Computed values

compound & space group & method & volume [Å³/atom] \\
\hline
Ge$_8$Mn$_9$Pd$_{10}$ & R3m, #160 & DFT-r2SCAN & 15.2 \\
C$_8$Hf$_4$S$_5$Zr$_8$ & R3m, #160 & DFT-r2SCAN & 15.2 \\
LiVMoO6 & P2/m & DFT-r2SCAN & 11.7 \\
Ba$_8$O$_{15}$ & I4mm, #107 & HSEsol & 16.5 \\